Simulation summary

According to r²SCAN, Ba₅Pd₂Au₅ (C2/m, monoclinic) has a mean interband contribution to Im ε between 800 and 2500 nm of 22.3, a mean absorption cross section per unit volume of a small sphere in water at wavelengths from 700 to 1350 nm of 9.9 μm² per μm³ and a mean absorption cross section per unit volume of a small sphere in water at wavelengths from 400 to 700 nm of 25.0 μm² per μm³.
According to r2SCAN+U, Na5Co3F12 (P-1) has a volume per atom of 12 Å3/atom.